formula, system, theory, remark, "infrared intensity (per cell, summed over both in-plane directions) [km/mol]"
clean Si(001)-2×1, "band of the rock of SiH3 bonded to Si (mixed with the antisymmetric Si-C stretch of C bonded to four Si; rock of SiH2 bonded to C and Si; the higher in wavenumber of 2 such; one mode per cell) at the reacting site after the step Si2H6(g) → Si2H5* + H* (at the two atoms of one dimer (bare Si and bare C)), 2.4 nm² cell", PBEsol, "not checked against measurements; the product may have lower forms; less sure, as it couples to atoms that were held; rough, from few k-points", 230